DFT results

bare TiN(100), Sn atom (in C6H18N3Sn; bonded to 3 N) of the adsorbed product of the step Sn(NMe2)4 → Sn(NMe2)3* + NMe2*, coverage 0.86 per nm² by PBEsol ΔSCF on r2SCAN+rVV10 geometries (remark: its lab check passed, but had no case like this; its calibration, in a metal, may not carry over; the product may have lower forms) → core-level Sn 3d5/2 binding energy (from the Fermi level, calibrated to one measured line) 486.55 eV